First-principles data

When BP (F-43m) with S on 1.56% of the P sites (6.7×10²⁰ cm⁻³) (periodic array of neutral dopants, at the undoped r2SCAN lattice, no spin-orbit coupling) is calculated with r²SCAN (remark: the same calculation in HSE06 missed its lab check), the theoretical doping-induced change in the separation of the host-like conduction and valence band edges is -0.019 eV. We ran LAK on r2SCAN geometries on heavily doped AlSb (F-43m) with 1.56% substitution of Sb by Te ([Te] = 2.7×10²⁰ cm⁻³) (neutral dopants in a periodic supercell, lattice constants fixed at the undoped r2SCAN+rVV10 values, without SOC) (remark: the same calculation in HSE06 missed its lab check) and found that its theoretical doping-induced change in the separation of the host-like conduction and valence band edges is -0.008 eV. We ran r2SCAN on r2SCAN+rVV10 geometries on 2H-stacked WS2 (P63/mmc) in which molybdenum substitutes for 4.17% of the tungsten atoms (impurity density 7.7×10²⁰ cm⁻³) (ordered uncharged dopants in a bulk layered crystal, r2SCAN+rVV10-optimized lattice of the undoped material, spin-orbit effects ignored) (remark: the same calculation in HSE06 missed its lab check) and found that its theoretical doping-induced change in the separation of the host-like conduction and valence band edges is -0.006 eV. When AlP (F-43m) with Be on 6.25% of the Al sites (1.5×10²¹ cm⁻³) (periodic array of neutral dopants, at the undoped r2SCAN lattice, no spin-orbit coupling) is calculated with LAK on r2SCAN geometries (remark: the same calculation in HSE06 missed its lab check), the theoretical doping-induced change in the separation of the host-like conduction and valence band edges is -0.019 eV. When 2H-stacked MoSe2 (P63/mmc) in which fluorine substitutes for 2.08% of the selenium atoms (impurity density 6.7×10²⁰ cm⁻³) (no SOC, bulk layered, periodic neutral dopants at the undoped r2SCAN+rVV10 lattice constants, m site) is calculated with r2SCAN on r2SCAN+rVV10 geometries (remark: not checked against measurements; another form is close in energy, and other methods may prefer it; other states lie between the host-like edges), the theoretical doping-induced change in the separation of the host-like conduction and valence band edges is 0.006 eV. When heavily doped AlAs (F-43m) with 1.56% substitution of Al by Mg ([Mg] = 3.4×10²⁰ cm⁻³) (periodically doped with neutral impurities, r2SCAN cell parameters from before doping, excluding SOC) is calculated with TASK on r2SCAN geometries (remark: the same calculation in HSE06 missed its lab check), the theoretical doping-induced change in the separation of the host-like conduction and valence band edges is -0.032 eV. When ZnSe (F-43m) with Li on 6.25% of the Zn sites (1.4×10²¹ cm⁻³) (periodic array of neutral dopants, at the undoped r2SCAN lattice, no spin-orbit coupling) is calculated with HSE06 on r2SCAN geometries (remark: this method missed its lab check), the theoretical doping-induced change in the separation of the host-like conduction and valence band edges is 0.106 eV. When F-43m InP with [N_P] = 1.2×10²¹ cm⁻³ (6.25% of P sites) (neutral dopants in a periodic supercell, lattice constants fixed at the undoped r2SCAN+rVV10 values, without SOC) is calculated with LAK on r2SCAN geometries (remark: the same calculation in HSE06 missed its lab check), the theoretical doping-induced change in the separation of the host-like conduction and valence band edges is -0.625 eV. When heavily doped InSb (F-43m) with 3.12% substitution of In by Si ([Si] = 4.5×10²⁰ cm⁻³) (neutral dopants in a periodic supercell, lattice constants fixed at the undoped r2SCAN+rVV10 values, without SOC) is calculated with TASK on r2SCAN geometries (remark: the same calculation in HSE06 missed its lab check), the theoretical doping-induced change in the separation of the host-like conduction and valence band edges is -0.112 eV.